DFT results

Crystal, System, Method, Remark, Rh 3d5/2 XPS peak position on a Fermi-referenced binding-energy scale calibrated with one measured line [eV], XPS chemical shift of Rh 3d5/2 from the substrate component [eV]
adsorbate-free Rh(111), "surface Rh atom (bonded to 9 Rh, and to 2 C and Ru of the adsorbate; 0.3 Å above the adsorbate-free surface's top heavy atom) beside intact adsorbed Ru(EtCp)2, surface coverage 1.01 nm⁻²", PBEsol ΔSCF on r2SCAN+rVV10 geometries, "its lab check passed, but had no case like this; partly dissociated, with a bond stretched by over 18%", 307.05, -0.17